Calculated properties

At the B3LYP-D4/C-PCM with no outer waters level, aqueous [Ce(HO2)(H2O)6]²⁺ (distorted square antiprismatic, doublet, ligand bound by 1 O and 1 OH, protonated at coordinated O; ligand, in any protonation state: peroxide) shows a length of the O–H bond to the most positive H atom of 0.971 Å, an E_ZPE of 411.5 kJ/mol and a coordination number of Ce of 8.
At the HSE06 on r2SCAN geometries level, an O atom (bonded to 4 In; 3.26 Å from the defect) at interstitial H (charge -1; as a hydroxyl; nearest metals Ga at 2.5 Å, In at 2.6 Å, In at 2.9 Å, Ga at 3.0 Å and In at 3.1 Å) in indium gallium oxide (amorphous, 3 In per 1 Ga) (remark: such values missed their lab check; a learned potential made the glass; metals trap two of the electrons, and in HSE06 such forms are almost never as stable as charge +1) shows a ¹⁷O quadrupolar coupling constant C_Q of -3.43 MHz.
At the optB88-vdW//rev-vdW-DF2 level, Al(CH3CH(CH2)CH3)Cp adsorbed on Al/Sc-terminated Al3Sc(111) (remark: the same calculation in rev-vdW-DF2 missed its lab check) shows a formation energy E_f with respect to solid aluminum and gaseous CH4 and H2 of 6.89 eV.
At the rev-vdW-DF2 on r2SCAN+rVV10 geometries level, the reaction Si-N + H2O → Si-OH + H-N of one molecule with one Si-N bond in a-SiOCN containing 11 at.% H (Si40O40N18C10H14 cell) (one scissile bond (1.75 Å) chosen for a low-lying product state, attacked Si centre bound to 2 O and 2 N, leaving-group N bound to 3 Si at 125° and 126° to the scissile bond) (remark: not checked against measurements; the glass is a bond-switching model) shows a reactant complex energy with respect to the isolated molecule and the empty glass of -0.66 eV.
At the r2SCAN with semicore states level, an O atom (bonded to 1 In, 1 Ga and 2 Zn at 1.98 to 2.23 Å) in a-InGaZnO4 model prepared by cooling at 3 K/ps (sample 1, generated by quenching, no defect introduced) (remark: such values missed their lab check; a learned potential made the glass) shows a ¹⁷O quadrupolar coupling constant C_Q of -2.30 MHz.
According to HSE06 ΔSCF on r2SCAN geometries, Al on C's site next to a vacancy of C in C [Fd-3m] (charge -3, atom: Al with 6 C at 2.00 Å, part of the defect) (remark: such values missed their lab check, which had only other elements) has an Al 2p XPS chemical shift vs. Al on the C site (q = -1) of -1.43 eV.
At the harmonic transition-state theory on optB88-vdW//rev-vdW-DF2 level, *(CH3)3CNH2 → *CH3C(CH2)(CH3)NH2 + *H over Ir(111) (remark: the same calculation in rev-vdW-DF2 missed its lab check on barriers) shows a log10 k_fwd (s⁻¹) at 200 °C of 5.7, a log10 k_fwd (s⁻¹) at 300 °C of 6.9, a log10 k_fwd (s⁻¹) at 400 °C of 7.8, a log10 k_b (s⁻¹ per site, unit coverages) at 300 °C of 5.1 and a log10 of the reaction probability per incident gas molecule at 300 °C of 0.0.
At the B3LYP-D4/C-PCM with 12 explicit outer waters level, aqueous [Ni(C6H6O7)(H2O)3] (octahedral, triplet, ligand bound by 1 alcohol OH and 2 carboxyl O, protonated at carboxyl O and coordinated alcohol O; ligand, in any protonation state: citrate) shows an average Ni–O bond distance for coordinated carboxy groups of 2.064 Å, a mean bond length from Ni to the ligand's alcohol OH of 2.102 Å, an average Ni–O_w bond distance of 2.075 Å, a count of donated hydrogen bonds to outer-sphere water of 6 and a number of H-bonds accepted by the solute from the outer waters of 5.
At the rev-vdW-DF2 level, the band of the symmetric N-C stretch of CH3 bonded to N (mixed with the rock of CH3 bonded to N; one mode per cell) at the reacting site after the step O-H* + Mo(NtBu)2(NMe2)2 → O-Mo(NtBu)2(NMe2)* + HNMe2 on OH-terminated α-cristobalite SiO2(101) with 4.9 single Si-OH groups per nm² (simulation cell of 1.6 nm²) (remark: not checked against measurements; the product may have lower forms) shows an integrated IR absorption intensity per cell, polarised along the surface normal of 23 km/mol.
At the r2SCAN on HSE06 geometries level, interstitial Fe next to interstitial H in diamond cubic Si [Fd-3m] (charge +1, spin 1, about Cs symmetry, nucleus: Si with 4 Si at 2.36 to 2.37 Å, 3.04 Å from the atom with the most spin) (remark: the isotropic part lacks core polarization) shows a ²⁹Si isotropic hyperfine coupling constant of -9.49 MHz and an anisotropic ²⁹Si hyperfine constant b (A∥ = a + 2b) of -1.17 MHz.
At the one-shot HSE06 on r2SCAN+rVV10 orbitals and geometries level, an antipolar o-ZrO2 (001) film (Pbca, freestanding, 2 cation layers thick) (orientation given in the axes of a 10.1 × 5.3 × 5.1 Å cell, both faces clean) (remark: not checked against measurements; the film left that phase as it relaxed, and what it became depends on the search; the k-mesh can miss a band edge) shows an E_vac − E_VBM averaged over both surfaces of 8.28 eV, an E_ea averaged over the two sides of 2.68 eV and a calculated band gap (counting any surface states) of 5.60 eV.
According to optB88-vdW//rev-vdW-DF2, Rh(CH2CHCCH2)Cp adsorbed on Rh(111) (remark: the same calculation in rev-vdW-DF2 missed its lab check) has a formation energy E_f with respect to solid rhodium and gaseous CH4 and H2 of 7.97 eV.